Simulation summary

- thallium dihydrogen arsenate (I-42d): r2SCAN with spin–orbit coupling valence spin splitting 0.00 meV, conduction spin splitting 6 meV
- C14H12BrNO (P-1): r2SCAN with spin–orbit coupling valence spin splitting 0.00 meV, valence spin splitting coefficient α 0.00 eV Å, conduction spin splitting 0.00 meV, conduction spin splitting coefficient α 0.00 eV Å
- Cs3BaMg2F9 (P-3m1): r2SCAN with spin–orbit coupling valence spin splitting 0.00 meV, valence spin splitting coefficient α 0.00 eV Å, conduction spin splitting 0.00 meV, conduction spin splitting coefficient α 0.00 eV Å
- C7H9BrCuN (C2/c): r2SCAN with spin–orbit coupling valence spin splitting 0.00 meV, valence spin splitting coefficient α 0.00 eV Å, conduction spin splitting 0.00 meV, conduction spin splitting coefficient α 0.00 eV Å
- Ag2Mo2O7 (P-1): r2SCAN with spin–orbit coupling valence spin splitting 0.00 meV, valence spin splitting coefficient α 0.00 eV Å, conduction spin splitting 0.00 meV, conduction spin splitting coefficient α 0.00 eV Å
- BiCdBr (Cm): r2SCAN with spin–orbit coupling valence spin splitting 33 meV, conduction spin splitting 370 meV
- Bi2ZnPtO6 (P21/c): r2SCAN with spin–orbit coupling valence spin splitting 0.00 meV, valence spin splitting coefficient α 0.00 eV Å, conduction spin splitting 0.00 meV, conduction spin splitting coefficient α 0.00 eV Å
- Rb3NaAu2Sb2 (Pm): r2SCAN with spin–orbit coupling valence spin splitting 5 meV, valence spin splitting coefficient α 0.11 eV Å, conduction spin splitting 23 meV, conduction spin splitting coefficient α 0.58 eV Å
- Ba2H2Se (P-3m1): r2SCAN with spin–orbit coupling valence spin splitting 0.00 meV, valence spin splitting coefficient α 0.00 eV Å, conduction spin splitting 0.00 meV, conduction spin splitting coefficient α 0.00 eV Å
- Ba2ScAlSe5 (Cmc21): r2SCAN with spin–orbit coupling valence spin splitting 0.00 meV, conduction spin splitting 0.00 meV
- Na5BiSe4 (Immm): r2SCAN with spin–orbit coupling valence spin splitting 0.00 meV, valence spin splitting coefficient α 0.00 eV Å, conduction spin splitting 0.00 meV, conduction spin splitting coefficient α 0.00 eV Å
- BaSiN2 (Cmce): r2SCAN with spin–orbit coupling valence spin splitting 0.00 meV, valence spin splitting coefficient α 0.00 eV Å, conduction spin splitting 0.00 meV, conduction spin splitting coefficient α 0.00 eV Å
- LaCeAsO2 (I4mm): r2SCAN with spin–orbit coupling valence spin splitting 51 meV, valence spin splitting coefficient α 0.62 eV Å, conduction spin splitting 110 meV
- Ag4MgO6 (R-3m): r2SCAN with spin–orbit coupling valence spin splitting 0.00 meV, valence spin splitting coefficient α 0.00 eV Å, conduction spin splitting 0.00 meV, conduction spin splitting coefficient α 0.00 eV Å
- Rb4BeSb2 (R-3m): r2SCAN with spin–orbit coupling valence spin splitting 0.00 meV, valence spin splitting coefficient α 0.00 eV Å, conduction spin splitting 0.00 meV, conduction spin splitting coefficient α 0.00 eV Å
- YAg2BiSe4 (P2/m): r2SCAN with spin–orbit coupling valence spin splitting 0.00 meV, valence spin splitting coefficient α 0.00 eV Å, conduction spin splitting 0.00 meV, conduction spin splitting coefficient α 0.00 eV Å
- HgCdTe2 (Cm): r2SCAN with spin–orbit coupling valence spin splitting 0.00 meV, conduction spin splitting 0.00 meV, conduction spin splitting coefficient α 0.56 eV Å
- C4H14N2O16Se6Zn2 (P-1): r2SCAN with spin–orbit coupling valence spin splitting 0.00 meV, valence spin splitting coefficient α 0.00 eV Å, conduction spin splitting 0.00 meV, conduction spin splitting coefficient α 0.00 eV Å
- RbKBeH4 (Cmcm): r2SCAN with spin–orbit coupling valence spin splitting 0.00 meV, valence spin splitting coefficient α 0.00 eV Å, conduction spin splitting 0.00 meV, conduction spin splitting coefficient α 0.00 eV Å
- BaCdP (C2/m): r2SCAN with spin–orbit coupling valence spin splitting 0.00 meV, valence spin splitting coefficient α 0.00 eV Å, conduction spin splitting 0.00 meV, conduction spin splitting coefficient α 0.00 eV Å
- Mg2ZnO3 (Cc): r2SCAN with spin–orbit coupling valence spin splitting 0.00 meV, conduction spin splitting 0.00 meV
- Rb3Co2H9 (P63/mmc): r2SCAN with spin–orbit coupling valence spin splitting 0.00 meV, valence spin splitting coefficient α 0.00 eV Å, conduction spin splitting 0.00 meV, conduction spin splitting coefficient α 0.00 eV Å
- C4H12N2O10Se2V2 (P21/c): r2SCAN with spin–orbit coupling valence spin splitting 0.00 meV, valence spin splitting coefficient α 0.00 eV Å, conduction spin splitting 0.00 meV, conduction spin splitting coefficient α 0.00 eV Å
- Ca3ScRhO6 (R-3c): r2SCAN with spin–orbit coupling valence spin splitting 0.00 meV, valence spin splitting coefficient α 0.00 eV Å, conduction spin splitting 0.00 meV, conduction spin splitting coefficient α 0.00 eV Å